Crystal	Space group	Method	Remark	Mean atomic volume [A^3/atom]
BaZnOPo	P63mc, hexagonal	DFT-r2SCAN	-	27
Ta2Mn2IrRh3	Fmmm, orthorhombic	DFT-r2SCAN	doubtful: it relaxed to a cell whose proportions differ from the given one's by over 8%	15